First-principles data

## Cd5SSeTe3 (space group R3m), +3% biaxial strain in the (0001) plane
PET-OMat-S (machine-learned potential) results
E_strained − E_unstrained: 12.23 meV/atom
mean in-plane normal stress in the tension-positive convention: 1.922 GPa